A surface Ti atom (bonded to 5 N, and to Cl of the adsorbate; 0.1 Å below the adsorbate-free surface's top heavy atom) beside intact adsorbed AlMe2Cl on clean TiN(100) slab (coverage 0.86 per nm²) was studied in r2SCAN ΔSCF on r2SCAN+rVV10 geometries (remark: its lab check passed, but had no case like this), where its Ti 2p3/2 CLS relative to the substrate component equals 0.09 eV, its initial-state term of ΔEB(Ti 2p3/2) relative to the substrate line equals 0.19 eV and its relaxation contribution to the Ti 2p3/2 chemical shift with respect to the substrate peak equals -0.10 eV. Within rev-vdW-DF2, a single substitutional B impurity in the surface plane of Mo(111) is found to have a B height above the topmost atoms of the clean surface of -0.50 Å, a distance of B from the ideal lattice position of 0.50 Å, a r(B–nearest Mo) of 2.11 Å, a net charge on boron (Bader partitioning) of -0.79 e and a maximum relaxation distance of any host atom of 0.17 Å. The V_Si-O_i associate in diamond cubic Si (Fd-3m, cubic) (in its lowest form at each charge) was studied in HSE06, where its ΔEf (q = +1, EF = E_VBM) at a hydrostatic volume change ΔV/V0 = +1.5% equals 36 meV and its formation enthalpy change of the defect in charge state +1 with uniaxial loading along [110] to +1% strain, preferred orientation, Fermi energy at the valence-band edge equals 19 meV. An O atom (bonded to 1 In and 2 Ga; 3.28 Å from the defect) at interstitial H (charge +1; as a hydroxyl; nearest metals Ga at 2.4 Å, Ga at 2.5 Å, In at 2.7 Å, Ga at 2.8 Å and In at 3.5 Å) in amorphous InGaZnO4 of low density (5.53 g/cm³) was studied in r²SCAN (remark: such values missed their lab check; a learned potential made the glass; the sign means little, as η is near 1), where its nuclear quadrupole coupling constant C_Q of ¹⁷O equals 3.64 MHz and its EFG asymmetry parameter η equals 0.90. dicobalt hexacarbonyl tert-butylacetylene adsorbed on bare anatase TiO2(101) (coverage 0.52 per nm², intact) was studied in r2SCAN+rVV10, where its min. d(O–Ti), adsorbate O to surface Ti equals 2.60 Å, its largest change in d(Co–C) from the free to the adsorbed molecule equals -0.047 Å, its largest change in Co–Co bond distance upon adsorption equals 0.022 Å and its largest change in d(C–O) from the free to the adsorbed molecule equals 0.010 Å. Within PBEsol (partly with r2SCAN force constants) + T-matrix and Boltzmann transport, the Si_i defect in cubic diamond (C) (neutral, 2 unpaired electrons, 1e20 defects/cm³) (remark: the same calculation in r2SCAN missed its lab check; leaves out scattering by the defect's spin or reorientation; from a small supercell, whose images affect the defect strongly) is found to have a lattice thermal conductivity (LTC) at T = 200 K of 1130 W/m-K, a lattice thermal conductivity (LTC) at T = 400 K of 453 W/m-K and a lattice thermal conductivity (LTC) at T = 600 K of 371 W/m-K. HF2⁻-mediated Hf–O bond scission in the HfO2 model cluster Hf(OH)3-OHf(OH)3 in water (1 further explicit water, etchant at 1 mol/L, a path on which the metal first binds the new group) was studied in r2SCAN-D4/SMD//B3LYP-D4 (remark: this method missed its lab check; includes the metal's uptake of water; the metal may hold too few waters; with so few waters the separated reactants lie too high, so the etchant seems too reactive; forms with a further bridge, which can be much lower, were left out), where its TS4 Gibbs energy ΔG referenced to the separate reactants at 25 °C (Hf–O bond rupture) equals -82.0 kJ mol⁻¹ and its ΔG(separated reactants → product complex) at 25 °C equals -92.7 kJ mol⁻¹. Within r²SCAN, interstitial Hf in monoclinic HfO2 (P21/c) (in its lowest form at each charge) (remark: not checked against measurements) is found to have a relaxation volume at charge +3, Fermi level at the top of the valence band of 18.1 Å^3 and a relaxation volume in charge state +3 with the Fermi level at the conduction band minimum of 20.7 Å^3. A C atom (in C10H23MoN3; bonded to N and 3 C; one of 2 alike) of the adsorbed product of the step O-Mo(NtBu)2(NMe2)* + O → O-Mo(NtBu)2(NMeCH2)* + OH (earlier: Mo(NtBu)2(NMe2)2 binds at O-H and loses NMe2 as HNMe2) on α-cristobalite SiO2(101) with 4.9 Q³ silanols/nm² (coverage 0.61 per nm²) was studied in HSE06 ΔSCF on r2SCAN+rVV10 geometries (remark: its lab check passed, but had no case like this; the product may have lower forms), where its C 1s BE (vs. E_vac of the adsorbate-free surface, one-point calibration to experiment) equals 291.22 eV. Within ωB97X-D3(BJ), the gas-phase reaction HfCp2Cl2 + Si(OH)(NH2)3 → Hf(OSi(NH2)3)Cp2Cl + HCl (second reactant: a molecular model of a silanol on nitride; surface modeled: silicon nitride) is found to have a first reactant's reacting Hf–Cl bond length of 2.41 Å, a Mayer's bond order for the reacting hafnium-chlorine bond in the first-listed reactant of 1.03, a Hirshfeld atomic charge on hafnium in reactant 1 of 0.51 e, a H–O bond length (reacting bond, second reactant) of 0.96 Å and a Mayer's bond order for the reacting hydrogen-oxygen bond in the second-listed reactant of 0.94. A surface Al atom (bonded to 4 O, and to Cl of the adsorbate; 1.0 Å below the adsorbate-free surface's top heavy atom) beside reacted TiCl4 (split into Cl3Ti (on Al and O) and Cl (on Al)) on clean a-Al2O3 slab (coverage 0.90 per nm²) was studied in HSE06 ΔSCF on r2SCAN+rVV10 geometries (remark: its lab check passed, but had no case like this; one small patch, and a learned potential made the glass; its calibration, in a metal, may not carry over; other products may be lower), where its Al 2p3/2 BE (vs. E_vac of the adsorbate-free surface, one-point calibration to experiment) equals 80.36 eV. the transition state of the gas-phase abstraction Ni(acac)2 + CH3 → Ni(CH3C(O)CHC(CH2)O)(acac) + CH4 (quartet path; acac: acetylacetonate) was studied in ωB97X-D3(BJ), where its magnitude of the imaginary wavenumber equals 1654 1/cm, its sum of Hirshfeld atomic charges Σq over the fragment from reactant 1 equals -0.02 e and its integrated spin density on the atoms of reactant 1 equals 2.46.